Simulation summary

hybrid DFT (HSE06) predicts that a free-standing 2D crystal of BiSbSe2Te has an IP of 5.86 eV.
HSEsol predicts that a free-standing 2D crystal of Sn4S5Se3 (remark: doubtful) has an IP of 6.68 eV.
DFT-PBEsol gives a free-standing 2D crystal of MoWS2Se2 (under an in-plane biaxial strain of +0.8%) (remark: doubtful) an IP of 5.35 eV.
rev-vdW-DF2 gives a sheet of AlN (+0.8% biaxial strain in its plane) an IP of 5.47 eV.
DFT-PBEsol gives a free-standing 2D crystal of Ga2In4Se5S (under an in-plane biaxial strain of -0.75%) (remark: doubtful) an IP of 6.03 eV.
hybrid DFT (HSE06) gives a free-standing 2D crystal of SnSe2 an IP of 6.45 eV.
PBE+D3 gives a free-standing 2D crystal of InS (under an in-plane biaxial strain of +0.8%) an IP of 6.23 eV.
DFT-PBE gives a free-standing 2D crystal of SnGeS2 (uniaxial ΔL/L0 = +1.5% along the in-plane direction orthogonal to a shortest lattice vector) an IP of 4.83 eV.
HSE06+D3(BJ) predicts that a sheet of InGaSe2 (remark: doubtful) has an IP of 6.37 eV.
AM05 gives a free-standing 2D crystal of VSeTe (under an in-plane biaxial strain of +0.5%) an IP of 5.22 eV.
DFT (r2SCAN) gives a free-standing 2D crystal of GeSb2Te4 an IP of 4.92 eV.